When Au on Si's site next to Se on Si's site in diamond cubic Si (space group Fd-3m) (charge +2, spin 1/2, about Cs symmetry, nucleus: Si with 4 Si at 2.35 to 2.37 Å, 7.82 Å from the atom with the most spin, mean of 2 alike) is calculated with r2SCAN on HSE06 geometries, the net spin on the atom (in its Voronoi cell) is 0.020 electrons.

When a Re_Si center in 4H-SiC (4H polytype, charge +1, spin 1, on the quasi-cubic site of Si, about C3v symmetry, nucleus: C with 4 Si at 1.88 Å, 4.82 Å from the atom with the most spin, mean of 3 alike) is calculated with r2SCAN on HSE06 geometries, the net spin on the atom (in its Voronoi cell) is 0.006 electrons.